Calculated properties

a-InGaZnO₄ obtained at a quenching rate of 3 K ps⁻¹, O atom (of those within 4 Å) whose 1s level changes most at an O vacancy (charge +2) by LAK ΔSCF on r2SCAN geometries (remark: not checked against measurements; a learned potential made the glass; some sites aren't minima in HSE06; some sites include a lasting rearrangement of the glass) -> O 1s ΔBE spread (1σ over 28 sites) 0.34 eV
SiF₄/Ir(111) by optB88-vdW//rev-vdW-DF2 (remark: the same calculation in rev-vdW-DF2 missed its lab check on binding energies) -> adsorption Gibbs free energy ΔG_ads(T, p) at T = 200 °C and p = 10 Pa, harmonic approximation 0.77 eV, adsorption Gibbs free energy ΔG_ads(T, p) at T = 300 °C and p = 10 Pa, harmonic approximation 0.98 eV, adsorption Gibbs free energy ΔG_ads(T, p) at T = 400 °C and p = 10 Pa, harmonic approximation 1.19 eV